compound	space group	case	functional	remark	result
boron nitride	-	2D sheet	HSE06@PBE	-	calculated band-gap energy 5.63 eV
Ge<sub>5</sub>SiW<sub>3</sub>	#42	-	MACE-MPA-0 (machine-learned potential)	-	incompressibility 182 GPa
BeFeNiSi	-	(110) thin film, roughly 8 Å in thickness, outermost Be sites occupied by Ga	DFT (PBE)	doubtful	maximum atom-resolved spin moment 0.441 μB
GST-124	#166	-	TPSS	-	electronic density of states near the Fermi level (within about 0.4 eV) 0.460 states/eV per atom